Calculated properties

| Compound | Symmetry | System | Method | Volume per atom [Å³ per atom] |
|---|---|---|---|---|
| CaCsN3O6 | #146 | - | HSE06 | 16.0 |
| Br2PSbSr4 | #119 | at 2 GPa | r2SCAN | 32.2 |